Simulation summary

tetragonal CuAuGa (space group P4$_{2}$/mmc) by DFT-r2SCAN => L* 87, CIE a* -5, CIE 1976 b* coordinate 1, chroma (C*$_{ab}$) 5
TmAgS2 (space group I41md) by r2SCAN shifted to the HSE06 gap => ordinary index n$_{o}$ at 589 nm (E ⊥ c) 2.76, RI at 589 nm (along c) 2.64
orthorhombic ZrCuIn (space group Cmcm) by DFT-r2SCAN => Cu quadrupolar coupling constant C$_{Q}$ (absolute value) 3.31 MHz, maximum copper nuclear quadrupole resonance (NQR) frequency 1.81 MHz, V$_{zz}$ at the In nucleus -9.64 ×10²¹ V/m², asymmetry parameter of the electric field gradient at In 0.50, In quadrupolar coupling constant C$_{Q}$ (absolute value) 180 MHz, maximum indium nuclear quadrupole resonance (NQR) frequency 29.4 MHz
monoclinic Sr$_{3}$Ga$_{10}$TiO$_{20}$ (space group C2/m) by DFT-r2SCAN => bulk modulus 107 GPa
orthorhombic NiRh$_{2}$ (space group Immm) by DFT-r2SCAN => d$_{NN}$(Rh–Rh) 2.60 Å, first-neighbor distance r(Ni–Rh) 2.62 Å
monoclinic Rb$_{3}$Pr$_{2}$TbS$_{6}$ (space group C2/m) by DFT-HSE06 (remark: 4f levels left out) => calculated E$_{g}$^dir 3.44 eV
tetragonal Rb$_{2}$TcCl$_{5}$F (space group I4mm) by r2SCAN+rVV10 => average QTAIM atomic volume of Rb 27.0 Å³, average QTAIM atomic volume of Tc 11.9 Å³, average QTAIM atomic volume of Cl 29.3 Å³, average QTAIM atomic volume of F 18.6 Å³
Hf4ZnC3 (space group P63/mmc) by DFT-r2SCAN => plasma frequency 3.42 eV, rms Fermi velocity ⟨v_F²⟩^(1/2) 5.69 ×10⁵ m/s, bulk resistivity × electron mean free path 24.3 ×10⁻¹⁶ Ω m², smallest intraband plasma frequency 1.92 eV, ħω_p (max) 3.97 eV, figure of merit ρλ along the optimal transport axis 18.5 ×10⁻¹⁶ Ω m²
orthorhombic SrPd$_{4}$B (space group Pnma) by DFT-r2SCAN => volume 17 Å^3/atom
orthorhombic La$_{3}$Ti$_{4}$O$_{12}$ (space group Pnma) by r2SCAN+U shifted to the HSE06 gap => calculated offset of the absorption onset above the band gap 0.08 eV, direct optical absorption onset E$_{onset}$ at 10 μm⁻¹ 0.58 eV, α$_{dir}$(589 nm) 0.79 per μm, ideal solar cell efficiency for a 0.5 μm thick absorber with direct absorption only 8.6 %
RbLuSe2 (space group P63/mmc) by r2SCAN+rVV10 => first-neighbor distance r(Lu–Se) 2.82 Å, first-neighbor distance r(Rb–Se) 3.38 Å
orthorhombic Ag$_{2}$MgF$_{4}$ (space group Cmmm) by DFT-r2SCAN => first-neighbor distance r(Mg–F) 1.95 Å, first-neighbor distance r(Ag–F) 2.35 Å
cubic CuAgAuAl (space group F-43m) by DFT-r2SCAN => ⟨ε$_{2}$^inter⟩ (800–2500 nm) 8.1
NbCo4Ru (space group F-43m) by DFT-r2SCAN => bulk modulus 230 GPa
triclinic Cu$_{8}$ZnAl$_{2}$ (space group P-1) by DFT-r2SCAN => C24 -8.8 GPa, C25 10.1 GPa, C26 39.3 GPa, C34 21.9 GPa, C35 25.6 GPa, C36 -21.9 GPa
rhombohedral PuMgAsN (space group R-3m) by DFT-HSE06 => calculated E$_{g}$^dir 0.51 eV
monoclinic SbF$_{5}$ (space group C2/c) by r2SCAN+rVV10 => C11 28.7 GPa, C12 10.4 GPa, C13 20.8 GPa, C22 34.2 GPa, C23 0.1 GPa, C33 88.2 GPa
orthorhombic FeRh$_{5}$Ir$_{6}$ (space group Immm), recoil-free γ-ray resonance absorption by iridium-193 by DFT-r2SCAN => mean IS (vs. metallic Ir) 0.48 mm/s
Ca2AcPaP4 (space group P2/m) by r2SCAN+rVV10 => formation energy relative to the convex hull 69 meV per atom, cohesive energy 5.14 eV per atom, density ρ 5.32 g/cm³, spin-orbit-corrected formation energy per atom -1.481 eV per atom
monoclinic RbFeTe$_{2}$ (space group C2/c) by r2SCAN+rVV10 shifted to the HSE06 gap => refractive index n for 589 nm light polarised nearly normal to the b–c plane 3.07, 589 nm refractive index for polarization 3° off the c-axis 3.74, n$_{b}$(589 nm) 3.56
tetragonal YRh$_{2}$Zn$_{4}$ (space group P4$_{2}$/mnm) by DFT-r2SCAN => plasma frequency 4.98 eV, rms Fermi velocity ⟨v_F²⟩^(1/2) 5.93 ×10⁵ m/s, bulk resistivity × electron mean free path 13.2 ×10⁻¹⁶ Ω m², smallest intraband plasma frequency 4.39 eV, ħω_p (max) 5.97 eV, figure of merit ρλ along the optimal transport axis 8.62 ×10⁻¹⁶ Ω m²
Cs3Cu5O4 (space group P21/c) by DFT-r2SCAN => valence-band separation E$_{v1}$ − E$_{v2}$ 0.00 eV
orthorhombic CsTmZnTe$_{3}$ (space group Cmcm) by r2SCAN+rVV10 => hole eff. mass (a direction) 0.18 m_e, hole eff. mass (c direction) 1.1 m_e, effective hole mass parallel to b 2.6 m_e
tetragonal SrCaO$_{2}$ (space group I4$_{1}$/amd) by r2SCAN with spin–orbit coupling => energy separation of the spin-split valence bands 0.00 meV, valence-band spin-splitting coefficient α 0.00 eV Å, spin-splitting energy ΔE (CB) 0.00 meV, spin-splitting parameter α of the conduction band 0.00 eV Å